formula	symmetry	system	method	result
CsVO₃	Pbcm	(010) surface plane, 6.1 Å thin film	DFT-r2SCAN	E_vac − E_VBM 6.18 eV
TlCdSbBr₆	P312	(11-20) surface plane, 3.6 Å thin film	DFT-HSE06	electron affinity χ 4.00 eV